Calculated properties

Crystal  Space group  Theory  Result
LaFe3Al9  C2/m  r2SCAN+SOC  magnetic anisotropy constant 0.017 MJ/m³; magnetic anisotropy energy 0.0073 meV per magnetic atom; magnetic anisotropy field 0.15 T; magnetic hardness parameter 0.50; bound on the energy product 17 kJ/m³
NiIr$_2$Zn  C2/m, #12  r2SCAN+SOC  magnetic anisotropy constant 1.90 MJ/m³; magnetic anisotropy energy 0.63 meV per magnetic atom; magnetic anisotropy field 18 T; magnetic hardness parameter 5.86; bound on the energy product 14 kJ/m³
FeNi$_9$Cu$_2$  P4/mmm, #123  r2SCAN+SOC  magnetic anisotropy constant -0.24 MJ/m³; magnetic anisotropy energy -0.020 meV per magnetic atom
Rb$_2$TcI$_2$Br$_4$  C2/m, #12  r2SCAN+SOC  magnetic anisotropy constant 0.0013 MJ/m³; magnetic anisotropy energy 0.0026 meV per magnetic atom
NiRuPt$_2$  Pmmm, #47  r2SCAN+SOC  magnetic anisotropy constant 2.67 MJ/m³; magnetic anisotropy energy 0.46 meV per magnetic atom
MgMnSb  Pnma  r2SCAN+SOC  magnetic anisotropy constant 0.085 MJ/m³; magnetic anisotropy energy 0.033 meV per magnetic atom
AcV$_3$(BO$_3$)$_4$  R3, #146  r2SCAN+SOC  magnetic anisotropy constant -0.025 MJ/m³; magnetic anisotropy energy -0.011 meV per magnetic atom
RhPt2Ag  R-3m  r2SCAN+SOC  magnetic anisotropy constant 6.12 MJ/m³; magnetic anisotropy energy 2.3 meV per magnetic atom; magnetic anisotropy field 59 T; magnetic hardness parameter 10.69; bound on the energy product 13 kJ/m³
Co$_5$Ni$_7$  Cmmm, #65  r2SCAN+SOC  magnetic anisotropy constant 0.16 MJ/m³; magnetic anisotropy energy 0.010 meV per magnetic atom; magnetic anisotropy field 0.30 T; magnetic hardness parameter 0.34; bound on the energy product 240 kJ/m³
Sc$_4$Co$_2$Ga$_5$  P2/m, #10  r2SCAN+SOC  magnetic anisotropy constant 0.050 MJ/m³; magnetic anisotropy energy 0.030 meV per magnetic atom
MnFePt$_2$  P4/mmm, #123  r2SCAN+SOC  magnetic anisotropy constant -0.58 MJ/m³; magnetic anisotropy energy -0.10 meV per magnetic atom
Sr$_3$Fe$_2$O$_8$  R$\bar{3}$m, #166  r2SCAN+SOC  magnetic anisotropy constant 0.66 MJ/m³; magnetic anisotropy energy 0.36 meV per magnetic atom
Sc$_4$ZrCo  P4/mmm, #123  r2SCAN+SOC  magnetic anisotropy constant -0.017 MJ/m³; magnetic anisotropy energy -0.014 meV per magnetic atom
TiVCu$_4$Zn$_2$  P4/mmm, #123  r2SCAN+SOC  magnetic anisotropy constant 0.012 MJ/m³; magnetic anisotropy energy 0.0075 meV per magnetic atom
Ti4VGa3  I4/mcm  r2SCAN+SOC  magnetic anisotropy constant -0.0084 MJ/m³; magnetic anisotropy energy -0.0066 meV per magnetic atom
Hf$_2$FeAg  P4/mmm, #123  r2SCAN+SOC  magnetic anisotropy constant -1.84 MJ/m³; magnetic anisotropy energy -0.82 meV per magnetic atom